Computed values

According to r²SCAN, ordered Ge$_{0.25}$Si$_{0.75}$O$_2$ (P3) has a unit-cell edge length a of 5.065 Å, a unit cell dimension c of 8.725 Å, a ρ of 2.441 g/cm3, a mean nearest-neighbour distance of 1.618 Å, a minimum first-shell coordination distance d$_{min}$ of Si of 1.602 Å and a d$_{max}$ from Si to its first coordination shell of 1.619 Å.